Calculations on Y6C2O (C2/m) with r2SCAN+rVV10 yield a plasma frequency of 2.46 eV, a root mean square (RMS) electron velocity on the Fermi surface of 3.05 ×10⁵ m/s, a product of resistivity and mean free path of 25.9 ×10⁻¹⁶ Ω m², a minimum plasma frequency of 1.38 eV, a maximum plasma energy ħω_p of 3.18 eV and a ρ × λ (best axis) of 15.9 ×10⁻¹⁶ Ω m².

Calculations on the cerium rhodium silicide Ce₄Rh₄Si₃ (C2/c) with r²SCAN yield a plasma frequency of 1.40 eV, a root mean square (RMS) electron velocity on the Fermi surface of 1.32 ×10⁵ m/s, a product of resistivity and mean free path of 42.5 ×10⁻¹⁶ Ω m², a minimum plasma frequency of 1.23 eV, a maximum plasma energy ħω_p of 1.54 eV and a ρ × λ (best axis) of 35.9 ×10⁻¹⁶ Ω m².